First-principles data

At the transition-state theory on HSE06-D3(BJ)//r²SCAN+rVV10 level, the etch step (*O)2SiF2 + HF(g) + H2O(g) → (*O)SiF3 + *OH + H2O(g) (HF breaking the Si-O back bond, with H2O as the proton's relay; once the site has reacted with 1 HF) on amorphous SiO2 with 1.4 free OH per nm² (at the Si that starts bonded to F at 1.58, F at 1.58, O at 1.59 and O at 1.61 Å, whose 1.61 Å bond breaks, 1.45 nm² cell) (remark: r2SCAN+rVV10 missed its lab check on barriers; one patch of a glass that a learned potential made; one site of one small amorphous model; the surface is metastable, as it has a lower form) shows a log10 of the rate constant in s⁻¹ for reaction from the adsorbed state at 25 °C of -7.8, a log10 of the rate constant in s⁻¹ for reaction from the adsorbed state at 250 °C of 0.2 and a log10 of the rate constant in s⁻¹ for reaction from the adsorbed state at 600 °C of 4.5.